Simulation summary

PW91 predicts that the (111) surface plane of Pd (9.1 Å film) (remark: doubtful: it includes the strain energy of another functional's geometry) has a surface energy of 1.3 J/m². In the lab, Pd (fcc, Fm-3m) shows a mean surface energy of 2.1 J/m².
DFT-PBEsol gives the (110) surface plane of cubic V-W-Ti compound V$_2$WTi (space group Fm$\bar{3}$m) (6.5 Å film) a surface energy of 2.6 J/m².
PET-OMat-S (machine-learned potential) predicts that the (010) surface plane of orthorhombic hafnium zirconium titanium nitride (HfZrTiN$_3$) (space group Imm2) (4.5 Å film) has a surface energy of 1.2 J/m².
DFT-PBEsol gives the (010) surface plane of orthorhombic sodium cobalt oxide (NaCoO$_2$) (space group Pmmn) (8.6 Å film) a surface energy of 0.0 J/m².
DFT-PBE gives the (001) surface plane of orthorhombic tungsten molybdenum silicide (W$_2$MoSi$_6$) (space group C222) (13.2 Å film) (remark: doubtful: it includes the strain energy of another functional's geometry) a surface energy of 2.0 J/m².
PBEsol+D3(BJ) predicts that the (010) surface of Cd3SeTe2 (space group Imm2) (13.5 Å film) (remark: doubtful: it includes the strain energy of another functional's geometry) has a surface energy of 0.5 J/m².
DFT-PBE gives the (010) surface plane of monoclinic Ge$_2$BiSbTe$_5$ (space group Cm) (9.3 Å film) a surface energy of 0.2 J/m².
PET-OMat-S (machine-learned potential) gives the (100) surface plane of orthorhombic NiGe (space group Pnma) (7.9 Å film) a surface energy of 1.6 J/m².
DFT-PBEsol predicts that the (110) surface plane of orthorhombic MoReS$_2$Te$_2$ (space group Imm2) (5.0 Å film) has a surface energy of 0.6 J/m².
DFT (r2SCAN) predicts that the (100) surface of NbTiO4 (space group I-4m2) (5.9 Å film) (remark: doubtful: it includes the strain energy of another functional's geometry) has a surface energy of 0.9 J/m².
DFT-PBEsol predicts that the (11$\bar{2}$0) surface plane of rhombohedral Li$_2$Ag$_2$Cl$_3$Br (space group R3m) (7.6 Å film) has a surface energy of 0.3 J/m².
DFT-PBE gives the (001) surface plane of orthorhombic Ti-Sn compound Ti$_3$Sn (space group Cmcm) (9.5 Å film) a surface energy of 1.6 J/m².
DFT (LDA) predicts that the (11$\bar{2}$0) surface plane of rhombohedral scandium aluminum nitride (ScAlN$_2$) (space group R$\bar{3}$m) (9.2 Å film) (remark: doubtful: it includes the strain energy of another functional's geometry) has a surface energy of 3.0 J/m².
PET-MAD-S 1.6 (machine-learned potential) gives the (10-10) surface of Ru2B3 (space group P63/mmc) (10.0 Å film) a surface energy of 2.9 J/m².
DFT-PBEsol predicts that the (110) surface plane of L10 FePt (9.5 Å film) has a surface energy of 2.5 J/m².
rigid-ion Morse (force field) predicts that the (010) surface plane of orthorhombic magnesium zinc oxide (Mg$_5$ZnO$_6$) (space group Cmmm) (19.0 Å film) has a surface energy of 1.1 J/m².
DFT-PBEsol predicts that the (100) surface plane of rutile SnO$_2$ (space group P4$_2$/mnm) (11.9 Å film) has a surface energy of 1.3 J/m².
Stillinger-Weber (force field) gives the (11$\bar{2}$0) surface plane of rhombohedral CdHgSeTe (space group R3m) (9.1 Å film) a surface energy of 0.6 J/m².
PET-OMAD-S (machine-learned potential) predicts that the (110) surface plane of cubic Mg-Zr-Ru-Ga compound MgZrRuGa (space group F$\bar{4}$3m) (9.1 Å film) has a surface energy of 1.3 J/m².
PET-OMat-S (machine-learned potential) gives the (001) surface plane of γ-LiFeO$_2$ (space group I4$_1$/amd) (4.2 Å film) (remark: not the ground state) a surface energy of 0.9 J/m².
WC predicts that the (110) surface of ZnO (space group F-43m) (11.3 Å film) (remark: doubtful: it includes the strain energy of another functional's geometry) has a surface energy of 1.0 J/m².
MACE-MPA-0 (machine-learned potential) gives the (111) surface plane of β-MgPd$_3$ (4.5 Å film) a surface energy of 1.2 J/m².
WC predicts that the (110) surface plane of monoclinic titanium tantalum silicide (TiTaSi$_4$) (space group C2/m) (10.3 Å film) (remark: doubtful: it includes the strain energy of another functional's geometry) has a surface energy of 2.0 J/m².
MACE-MPA-0 (machine-learned potential) gives the (11$\bar{2}$0) surface plane of hexagonal titanium tungsten nitride (TiWN$_2$) (space group P$\bar{6}$m2) (4.3 Å film) a surface energy of 2.2 J/m².